Simulation summary

When TaVSe<sub>5</sub> (space group Pm, No. 6) (+2% biaxial strain in the (001) plane) is calculated with GLLB-SC, the computed direct band gap is 0.820 eV.